First-principles data

We ran r2SCAN+rVV10 on ZrO2:Ti (Pca2₁, Ti on 3.12% of cation sites) (at zero stress, one Zr31TiO64 SQS realization, spatially uniform switching, roles of polar and spacer layers exchanged) (remark: the band's highest image may be no saddle; another path to the same state is lower) and found that its transition-state cell volume normalised by the number of cation sites is 36.62 Å^3 and its calculated energy band gap (at the transition state) is 3.98 eV.
When a bromine atom occupying an oxygen lattice site in ordered inverse spinel Zn2SnO4 [P4_122] (at the 8d position surrounded by 3 Zn and 1 Sn atoms at 2.04 Å on average) is calculated with DD-RSH-CAM + a hydrogenic model with r2SCAN's band mass (remark: the host's gap may be too wide; this method missed its lab check), the donor level (+/0) above Ev is 4.75 eV and the donor ionization energy (+/0) is 0.03 eV.
When an O atom (bonded to 3 Ga; 3.24 Å from the defect) at interstitial H (charge -1; as a hydroxyl; nearest metals Zn at 2.4 Å, Ga at 2.5 Å, In at 2.5 Å, In at 3.0 Å and Ga at 3.2 Å) in amorphous In-Ga-Zn oxide (In:Ga:Zn = 2:2:1) is calculated with DFT (r2SCAN) (remark: such values missed their lab check; a learned potential made the glass; it may ionize in a larger cell; metals trap two of the electrons, and in HSE06 such forms are almost never as stable as charge +1), the NQCC C_Q for ¹⁷O is 5.79 MHz and the EFG tensor asymmetry is 0.34.
We ran ωB97M-V//r2SCAN+rVV10 on the reaction O-H* + BuCCH → O-(BuCCH·H)* (BuCCH = 1-hexyne) on a-HfO2 slab with 6.7 surface OH per nm² (1.19 nm² of surface per supercell) (remark: r2SCAN+rVV10 missed its lab check on barriers; a lower path may exist; one patch of a glass that a learned potential made) and found that its activation energy Ea referenced to the adsorbed state is 1.86 eV and its ETS relative to the separated reactants is 0.82 eV.
We ran DFT (r2SCAN) on an O atom (bonded to 3 In and 1 Zn at 2.02 to 2.19 Å) in amorphous In-Ga-Zn-O (In:Ga:Zn = 1:2:1) (pristine, quenched model 4) (remark: such values missed their lab check; a learned potential made the glass) and found that its NQCC C_Q for ¹⁷O is -2.13 MHz and its EFG tensor asymmetry is 0.83.
When Cu substituting for Al at the Σ5 (310)[001] symmetric tilt grain boundary in CsCl-type RhAl (one solute atom per 0.84 nm²) is calculated with DFT (PBEsol) (remark: not checked against measurements), the minimum segregation energy over all sites, relative to a substitutional site in bulk RhAl (negative if bound) is -0.22 eV.
We ran PBEsol ΔSCF on r2SCAN+rVV10 geometries on a surface Zr atom (bonded to 6 O, and to N of the adsorbate; 0.8 Å below the adsorbate-free surface's top heavy atom) beside intact adsorbed SiMe3(NMe2) on bare (-111) surface of monoclinic ZrO2 (adsorbed at a surface density of 0.75 × 10¹⁴ per cm²) (remark: its lab check passed, but had no case like this; less sure for a transition metal in a compound) and found that its Zr 3d5/2 BE shift from the substrate signal is -0.12 eV.
When Cu4/Cu(111) (unreacted on the surface) is calculated with DFT (PBEsol) (remark: the same calculation in r2SCAN+rVV10 missed its lab check), the energy of the heaped or upright form less the flat-lying form is 0.72 eV.
When a surface O atom (bonded to H and 2 Al, and to Al of the adsorbate; donating 2 H bonds to O; 0.1 Å above the adsorbate-free surface's top heavy atom) beside intact adsorbed AlMe2(OiPr) on hydroxylated α-Al2O3(0001), with 15.3 bridging OH per nm² (coverage 0.73 per nm²) is calculated with r2SCAN on r2SCAN+rVV10 geometries, the ground-state Bader charge of O is -1.56 e and the Bader charge of O with the core hole (hole charge included) is -0.96 e.
We ran transition-state theory with Eckart tunneling on ωB97M-V//ωB97X-D3(BJ) on the gas-phase protolysis Ru(CH3)Cp(CO)2 + CH3OH → Ru(CH3O)Cp(CO)2 + CH4 (remark: this method missed its lab check on rates) and found that its log10(k∞/cm³ molecule⁻¹ s⁻¹) at 100 °C is -43.6, its log10(k∞/cm³ molecule⁻¹ s⁻¹) at 200 °C is -37.5, its log10(k∞/cm³ molecule⁻¹ s⁻¹) at 300 °C is -33.4 and its log10(k∞/cm³ molecule⁻¹ s⁻¹) at 400 °C is -30.5.
When the gas-phase dissociative ionization e⁻ + SnMe3(NH2) → SnMe2(NH2) + CH3⁺ + 2 e⁻ is calculated with ωB97M-V//ωB97X-D3(BJ) (remark: not checked against measurements), the thermodynamic energy threshold E_thr at 0 K is 12.61 eV.
We ran optB88-vdW//rev-vdW-DF2 on CH3N(CH2)CH2CH2N(CH3)CH3 adsorbed on Ni/Si-terminated NiSi(111) (remark: the same calculation in rev-vdW-DF2 missed its lab check) and found that its ΔE_form with CH4, NH3 and H2 gases as the energy reference is 4.18 eV.